Calculations on Pd_{Al}^0 in Hf2PdAl3 (P63/mmc) (36-atom simulation cell) with GGA-PBEsol yield a density of electronic states g(E) within roughly 0.4 eV on either side of the Fermi level of 0.796 states/eV per atom. Calculations on V_{C}^0 (next to 3 Hf and 3 Zr) in Hf3ZrC2Sn2 (P3m1) (supercell size: 32 atoms, reference: pure elements) with r2SCAN meta-GGA yield a ΔEf of 3.4 eV. Calculations on the (001) surface of HfCoAl2 (Cmcm) (13.2 Å film) with DFT-LDA (remark: doubtful: it includes the strain energy of another functional's geometry) yield a surface energy σ of 2.3 J/m². Calculations on Sr3PbO5 (P-43m) with HSE06 hybrid DFT yield an E_f of -2.1 eV atom⁻¹. With revTPSS, we obtain for V_{Ge}^0 in Nb2Mn3Ge (R-3m) (24-atom simulation cell) (remark: doubtful) a total spin magnetic moment of the cell of 15.63 Bohr magnetons. With PBEsol+D3, we obtain for a (11-20)-oriented Sr2AsI surface (R-3m) (film thickness 9.1 Å) a computed minimum vertical band gap of 1.317 eV. Calculations on H_{i}^0 in Mg2Cd5ZnS8 (Cm) (supercell size: 32 atoms, reference: pure elements) with GGA-PBEsol (remark: doubtful: it relaxed to a cell whose proportions differ from the given one's by over 8%) yield a ΔEf of 1.9 eV. Calculations on Ti4CoIr3As4 (P-43m) with GGA-PBEsol yield a polycrystalline longitudinal sound velocity of 5.412 km/s, a polycrystalline transverse sound velocity of 2.756 km/s and a Debye temperature from elastic wave velocities of 363.2 K. With GGA-PBEsol, we obtain for Ga substituting for Zn in Sr4Zn (I4/mmm) (1 in 5) a ΔE_sub of -0.5 eV. Calculations on Ge3Sn2Pb3 (Fmm2) with SevenNet-l3i5 (machine-learned potential) yield an E_f of 0.2 eV atom⁻¹. With MACE-MPA-0 (machine-learned potential), we obtain for BaSrS12 (C2) an E_f of -0.5 eV atom⁻¹. Calculations on Ru2CoAg (P3m1) with MACE-MPA-0 (machine-learned potential) yield a cell volume per atom of 14 Å³/atom. With vdW-DF-C09, we obtain for P substituting for O (3-fold site) in La2PbSnO6 (R3) (1 in 24) a total spin magnetic moment of the cell of 1 Bohr magnetons and a largest atomic spin magnetic moment of 0.457 Bohr magnetons. Calculations on Sc4AuAg2In (R-3m) with mBEEF yield a density of electronic states g(E) within roughly 0.4 eV on either side of the Fermi level of 0.701 states/eV per atom. With r²SCAN+SOC, we obtain for Pd3B (Pnma) a density of electronic states g(E) within roughly 0.4 eV on either side of the Fermi level of 0.356 states/eV per atom. With r2SCAN meta-GGA, we obtain for Al_{Zn} in Au2ZnAt4 (P-42m) (site fraction 1/4) a length of lattice vector a of 6.649 Å, a lattice parameter c of 6.172 Å, an average bond length at the dopant site (4 nearest neighbors) of 2.696 Å and a relative change in volume per atom of 2.299 %. With GGA-PBEsol, we obtain for Rb4Au2O (C2/m) (remark: doubtful) a direction-averaged hole mass mh (harmonic mean) of 6.267 m₀. With r2SCAN meta-GGA, we obtain for a neutral Zn-on-La antisite in La2Pt4Zn3Al (P-4m2) (30-atom cell) a mean radial shift ⟨Δr⟩ of the defect's first neighbours (negative if inward) of -0.021 Å and a largest displacement of a host atom of 0.099 Å. Calculations on a (100)-oriented Mn3Pd7 surface (C2/m) (film thickness 13.6 Å) with r2SCAN meta-GGA (remark: not the ground state) yield a workfunction of 4.4 eV. Calculations on a (100)-oriented Na3VBr6 surface (C2) (film thickness 6.7 Å) with r2SCAN meta-GGA yield a mean NN distance of 2.633 Å and a minimum atomic pair distance r_min of 2.426 Å. Calculations on Sn_{Hf}^0 (next to 5 Se and 1 Te) in Hf2SnSe5Te (Cm) (supercell size: 27 atoms, reference: pure elements) with rVV10 yield a ΔEf of 3.0 eV. Calculations on a (11-20)-oriented CuAl3 surface (R-3m) (film thickness 7.0 Å) with r2SCAN meta-GGA yield a workfunction of 4.2 eV. With r²SCAN+D3(BJ), we obtain for a sheet of Hf3Ti2Se10 (C2/m) (1 layer) a valence band maximum below the vacuum level of 5.6 eV. With HSE06 hybrid DFT, we obtain for the (110) surface of W2Pt3Pd (Pmm2) (9.0 Å film) (remark: doubtful: it includes the strain energy of another functional's geometry) a surface energy σ of 2.2 J/m². Calculations on SrNi4Sn2 (I4/mcm) with GGA-PBEsol yield a density of electronic states g(E) within roughly 0.4 eV on either side of the Fermi level of 0.768 states/eV per atom. Calculations on Zn substituting for Ag in Zr2AuAg (I4/mmm) (1 in 8) with r²SCAN+SOC yield a density of electronic states g(E) within roughly 0.4 eV on either side of the Fermi level of 0.935 states/eV per atom. Calculations on the (11-20) surface of AgAl6 (R-3m) (7.2 Å film) with GGA-PBEsol yield a density of electronic states g(E) within roughly 0.2 eV on either side of the Fermi level of 0.411 states/eV per atom. With rMS-RPBEl, we obtain for W2Rh9Zn (P4/mmm) a density of electronic states g(E) within roughly 0.4 eV on either side of the Fermi level of 0.703 states/eV per atom. With HSE12s, we obtain for the (100) surface of LuFe2Si2 (I4/mmm) (7.7 Å film) (remark: doubtful) a workfunction of 4.3 eV. Calculations on CaZn3PS2Cl (Immm) with r2SCAN meta-GGA yield an E_f of -0.9 eV atom⁻¹. With r2SCAN meta-GGA, we obtain for Vac_{O}^0 (site 2 of 5) in Ca2VMnO7 (Cm) (33-atom simulation cell) a total spin magnetic moment of the cell of 8 Bohr magnetons and a largest atomic spin magnetic moment of 2.363 Bohr magnetons. Calculations on the (100) surface of Co3Si (Pmmn) (4.0 Å film) with PBEsol+SOC yield a magnetic moment per atom of 1.0 μ_B/atom.